wurtzite AlP in P63mc, no. 186 / GGA-PBE / GH 45.64 GPa / aggregate Young's modulus Y (VRH) 115.7 GPa / elastic stiffness c11 150.0 GPa / elastic stiffness c12 56.20 GPa / elastic stiffness c13 40.87 GPa
Mn2RhCoGe2 in P-6m2, no. 187 / PET-OMat-S (machine-learned potential) / GH 42.10 GPa / aggregate Young's modulus Y (VRH) 114.4 GPa / elastic stiffness c11 249.6 GPa / elastic stiffness c12 157.7 GPa / elastic stiffness c13 73.11 GPa / elastic stiffness c33 168.6 GPa
PbWSe4 in I41/a, no. 88 / PET-OMAD-S (machine-learned potential) / GH 9.63 GPa / aggregate Young's modulus Y (VRH) 26.58 GPa / elastic stiffness c11 57.36 GPa / elastic stiffness c12 32.66 GPa / elastic stiffness c13 29.51 GPa / elastic stiffness c33 41.05 GPa
ordered AlP0.5As0.25Sb0.25 in Cm, no. 8 / GFN1-xTB (tight binding) / GH 28.60 GPa / aggregate Young's modulus Y (VRH) 75.55 GPa / Poisson's ratio (Voigt–Reuss–Hill average) 0.321 / empirically estimated Vickers hardness 4.319 GPa / longitudinal sound velocity vl (polycrystalline) 5.618 km s⁻¹ / isotropic aggregate VS 2.887 km s⁻¹
S in P3121, no. 152 / RPBE+D3 (remark: doubtful: it relaxed to a cell whose proportions differ from the given one's by over 8%) / GH 7.93 GPa / aggregate Young's modulus Y (VRH) 19.82 GPa / elastic stiffness c11 11.62 GPa / elastic stiffness c12 3.57 GPa / elastic stiffness c13 6.73 GPa [experiment: S (Fddd): Young's modulus = 19.5 GPa; S (orthorhombic, Fddd): shear modulus = 5.3 GPa (single crystal, 298 K, isotropic aggregate value)]
FeCo5Pd2 in P3m1 / EAM (force field) / GH 55.49 GPa / aggregate Young's modulus Y (VRH) 150.3 GPa / elastic stiffness c11 247.9 GPa / elastic stiffness c12 153.4 GPa / elastic stiffness c13 114.5 GPa / elastic stiffness c33 288.4 GPa
cubic perovskite PbSnO3 / GGA-PBE / GH 79.90 GPa / aggregate Young's modulus Y (VRH) 202.6 GPa / elastic stiffness c11 261.8 GPa / elastic stiffness c12 87.43 GPa / elastic stiffness c44 75.37 GPa / Poisson's ratio (Voigt–Reuss–Hill average) 0.268
rock-salt ZrN in Fm-3m / GGA-PBEsol (remark: doubtful) / GH 165.1 GPa / elastic stiffness c11 598.1 GPa / Poisson's ratio (Voigt–Reuss–Hill average) 0.247 / longitudinal sound velocity vl (polycrystalline) 8.125 km s⁻¹ / isotropic aggregate VS 4.708 km s⁻¹ / θD^el 684.7 K [experiment: shear modulus = 153 GPa (rock salt, average shear modulus), C11 = 471 GPa (rock salt), Poisson's ratio = 0.25, Debye temperature = 515 K (B1, calorimetric, computed per mole of metal atoms, not per mole of all atoms, low-temperature specific heat)]
LaAlGa2O6 in R3 / MACE-MPA-0 (machine-learned potential) / GH 64.17 GPa / aggregate Young's modulus Y (VRH) 170.6 GPa / elastic stiffness c11 294.6 GPa / elastic stiffness c12 141.0 GPa / elastic stiffness c13 92.68 GPa / elastic stiffness c33 263.4 GPa
PbCdSeTe in R3m, no. 160 / LDA / GH 24.61 GPa / aggregate Young's modulus Y (VRH) 64.88 GPa / elastic stiffness c11 92.41 GPa / elastic stiffness c12 42.25 GPa / elastic stiffness c13 46.60 GPa / elastic stiffness c33 79.89 GPa
Pb2ZnSeTe2 in P3m1, no. 156, at p = 3 GPa / PET-OMAD-S (machine-learned potential) / GH 18.35 GPa / aggregate Young's modulus Y (VRH) 50.11 GPa / elastic stiffness c11 74.18 GPa / elastic stiffness c12 51.40 GPa / elastic stiffness c13 54.83 GPa / elastic stiffness c33 93.60 GPa
AuIn2 in Fm-3m, no. 225 / SevenNet-0 (machine-learned potential) / GH 8.59 GPa / aggregate Young's modulus Y (VRH) 24.29 GPa / elastic stiffness c11 59.67 GPa / elastic stiffness c12 40.32 GPa / elastic stiffness c44 7.94 GPa / Poisson's ratio (Voigt–Reuss–Hill average) 0.413